Within PBEsol at r2SCAN's lattice, interstitial H in Si2N2O (Cmc21) (charge +1, C1 symmetry, local vibrational mode: the only one, mainly a stretch of N-H) is found to have a harmonic wavenumber of 3144 cm-1.